Computed values

Within DFT (LDA), the (11-20) surface of Y4AgHg2In (space group R-3m) (7.8 Å film) is found to have a work function φ of 3.18 eV.

Within DFT (PBE), the (0001) surface of beta-Si3N4 (space group P63/m) (5.9 Å film) is found to have a mean nearest-neighbour distance of 1.669 Å, a height difference between the highest and lowest nuclei in the film of 4.849 Å and a minimum nearest-neighbour distance of 1.616 Å.

As measured, NaCl (Fm-3m) has an electron affinity of 0.5 eV. Within DFT (PBE), the (110) surface of rock-salt NaCl (space group Fm-3m) (14.1 Å film) is found to have a conduction band minimum below the vacuum level of 1.95 eV.

Within DFT (PBEsol), a TiWSi4(010) slab (space group Amm2) (6.7-Å-thick slab) is found to have a mean nearest-neighbour distance of 2.514 Å, a height difference between the highest and lowest nuclei in the film of 5.567 Å and a minimum nearest-neighbour distance of 2.449 Å.

A sheet of SnBiSbTe4 (space group R3m) (2 layers) was studied in rev-vdW-DF2 (remark: doubtful), where its ionization potential (IP) equals 4.96 eV.

In4GaAlN6 (space group P3m1) was studied in DFT (PBEsol), where its theoretical energy gap between occupied and unoccupied states equals 0.172 eV.

Within DFT (PBEsol), Bi substituting for Ge (site 1 of 4) in SnSi3Ge4 (space group P1) (1 in 16) is found to have a substitution energy E_sub of 1.22 eV.

Within PBE+D3(BJ), a neutral Ru vacancy in ruthenium(III) bromide (space group P6_3/mcm) (24-atom supercell, Ru-rich conditions) is found to have a defect formation enthalpy ΔH_f of 1.27 eV.

A free-standing 2D crystal of BiSbSeTe2 was studied in DFT (PBEsol), where its conduction band minimum below the vacuum level equals 4.48 eV.

The (11-20) surface of Cd2AsCl (space group R3m) (4.4 Å film) was studied in DFT (PBEsol), where its mean nearest-neighbour distance equals 2.520 Å, its height difference between the highest and lowest nuclei in the film equals 3.309 Å and its minimum nearest-neighbour distance equals 2.503 Å.

a CaZn2Ge2(100) slab (space group P4/nmm) (4.2-Å-thick slab) was studied in PBE+D3(BJ) (remark: doubtful: it includes the strain energy of another functional's geometry), where its specific surface energy equals 1.07 J/m².

A free-standing 2D crystal of TaNbMo2S8 was studied in DFT (PBEsol), where its density of states N(E) averaged over approximately E_F ± 0.4 eV equals 0.441 states/eV per atom.